First-principles data

The (110) surface of HfTiCoIn (P4mm) (8.4 Å film) was studied in PBEsol, where its mean nearest-neighbour (NN) spacing equals 2.585 angstrom, its film thickness (nucleus to nucleus) equals 6.670 angstrom and its minimum interatomic distance equals 2.349 angstrom.
Within HSE06, the Ti_Ta defect in MgNi2Ta (P4/mmm, #123) (site fraction 1/8) (remark: doubtful: it includes the strain energy of another functional's geometry) is found to have a substitution energy E_sub of -0.61 eV.
Within PET-MAD-S 1.6 (machine-learned potential), the Cd_Mg defect in Au5MgSr (I-4m2, #119) (site fraction 1/4) is found to have a substitution energy E_sub of 0.71 eV.
The Si_Al defect in Al2BaMg5 (Immm, #71) (site fraction 1/16) was studied in PET-OMAD-S (machine-learned potential), where its substitution energy E_sub equals -0.53 eV.
Within PBEsol, the Cu_Mn defect in AlFeMnMo (F-43m, #216) (site fraction 1/8) is found to have a density of states N(E) averaged over approximately E_F ± 0.4 eV of 0.595 states/eV per atom.
The Nb_i^{0} defect in NbTe5 (Cmcm, #63) (36-atom host supercell) was studied in rev-vdW-DF2, where its density of states N(E) averaged over approximately E_F ± 0.4 eV equals 0.380 states/eV per atom.
Within r2SCAN, the Sb_Hf defect in Hf2S (P63/mmc, #194) (site fraction 1/16) is found to have a substitution energy E_sub of 1.67 eV.
HfWO4 (I41md) was studied in PET-OMAD-S (machine-learned potential), where its atomic volume equals 11.8 Å³/atom.
Within SevenNet-l3i5 (machine-learned potential), the Cd_Mn defect in Al2CoMn2Ni2Pt (P-4m2, #115) (site fraction 1/8) is found to have a substitution energy E_sub of 1.40 eV.
The V_As^{0} defect in As2CoZr6 (P31m, #157) (27-atom host supercell) was studied in r2SCAN, where its average outward displacement of the defect's nearest neighbors equals 0.037 angstrom and its maximum change in position of a host atom equals 0.089 angstrom.
Al substituting for W in 2H-WSe2 (P63/mmc) (1 in 8) was studied in rVV10, where its substitution energy E_sub equals 2.24 eV.
Within r2SCAN, AgCu6In (P-6m2) is found to have an a-axis lattice constant of 5.355 angstrom and a lattice parameter c of 4.309 angstrom.
Within HSE12s, a (1 0 0)-oriented surface of AsFe2NSr (Cmcm, #63) (t_film = 7.7 Å) (remark: doubtful: this k-mesh is coarse for a metal) is found to have a WF of 3.28 eV.
Within rVV10, a nanosheet of HfPtSe6Sn (R3, #146) (3-layer-thick film) is found to have a conduction band minimum below the vacuum level of 5.18 eV.
Within HSE06, the Si_Al defect in AlCu2S3 (Cc, #9) (site fraction 1/6) is found to have a density of states N(E) averaged over approximately E_F ± 0.4 eV of 0.363 states/eV per atom.
Within HSE06, AlGa2Rh4Y (R-3m, #166) is found to have a calculated electronic band gap of 0.00 eV.